Q: What does r²SCAN give for PtCu (Pm-3m)?
A: The N(E) within ~0.2 eV of E_F is 1.211 states/eV per atom and the Fermi-surface average of v_F is 3.060 10⁵ m/s.

Task: estimate the PET-OMat-S (machine-learned potential) result for Hf2PtSi2 (Immm).
Answer: cell volume per atom 16.7 A^3/atom

Q: What does GGA-PBEsol give for TlRhSe2 (R-3m)?
A: The D_calc is 8.841 g cm⁻³, the avg. NN distance r_NN is 2.670 angstrom, the length of lattice vector a is 3.797 angstrom and the Tl-site bond length averaged over the 6 nearest neighbours is 3.171 angstrom.

Q: What does GW (G0W0@HSE06) give for PdSBr (C2/m)?
A: The calculated minimum vertical band gap is 2.477 eV.